Calculated properties

HSE06 gives Ta2WN3(11-20) (P-6m2) (8.7-Å-thick slab) (remark: doubtful: it includes the strain energy of another functional's geometry) a specific surface energy of 2.7 J/m2.